Q: What does r2SCAN on r2SCAN+rVV10 geometries give for a free-standing (111) slab of polar orthorhombic (Pca21) HfO2 with 5 cation layers (polar axis c, at +3% biaxial strain, with 1 × (OH⁻ added on the positive face and H⁺ added on the negative face) per 48 Å² cell) (remark: not checked against measurements)?
A: The surface energy (mean of both faces, relative to the equally strained crystal and free H2O at 0 K) is 1.2 J/m2, the energy relative to the bulk monoclinic (P21/c) phase without strain and free H2O at 0 K is 473.1 meV per cation, the energy of the equally strained crystal that it was cut from relative to the bulk monoclinic (P21/c) phase without strain is 116.9 meV per cation and the energy change from the bare film (per pair of charges put on the faces, taking up H2O, negative if favorable) is -2.085 eV.

Q: What does PBEsol on r2SCAN+rVV10 geometries give for an unsupported 6-cation-layer ZrO2 (110) slab cleaved from the tetragonal P42/nmc phase (indexed on a 3.6 × 3.6 × 5.2 Å cell, in-plane lattice relaxed, with areas as cut, bare) (remark: not checked against measurements)?
A: The surface energy (mean of both faces) is 1.7 J/m2, the energy relative to the bulk monoclinic (P21/c) phase is 548.4 meV per cation, the energy of the crystal that it was cut from relative to the bulk monoclinic (P21/c) phase is 78.7 meV per cation and the magnitude of the difference between its faces' vacuum levels is 0.01 eV.

Task: estimate the r2SCAN on r2SCAN+rVV10 geometries result for a self-supporting (001)-cut sheet of tetragonal anatase (I41/amd) TiO2 made up of 6 layers of cations (2×2 cell, with 3 × (O replaced by 2 F) on each face per 57 Å² cell) (remark: not checked against measurements).
Answer: surface energy (mean of both faces, relative to the crystal and free HF and H2O at 0 K) -0.5 J/m2, energy change from the bare film (per O replaced by 2 F, taking up HF and giving off H2O, negative if favorable) -1.952 eV and magnitude of the difference between its faces' vacuum levels 0.00 eV

Q: What does HSE06 on r2SCAN+rVV10 geometries give for a vacuum-separated Hf0.5Zr0.5O2 (-111) slab containing 2 cation layers and constructed from the monoclinic structure (space group P21/c) (Hf and Zr in alternate planes, bare) (remark: not checked against measurements)?
A: The surface energy (mean of both faces) is 1.1 J/m2, the energy relative to the bulk monoclinic (P21/c) phase is 721.5 meV per cation and the magnitude of the difference between its faces' vacuum levels is 0.06 eV.